Calculated properties

Crystal, Symmetry, Method, Na quadrupolar coupling magnitude [MHz], Maximum sodium nuclear quadrupole resonance (NQR) frequency [MHz], Electric field gradient V_zz at V [×10²¹ V/m²], EFG asymmetry (V), V quadrupolar coupling magnitude [MHz], Maximum vanadium nuclear quadrupole resonance (NQR) frequency [MHz]
Cs2NaVH6, "P-3m1, #164", r2SCAN, 5.56, 2.78, -8.99, 0.15, 11.3, 2.42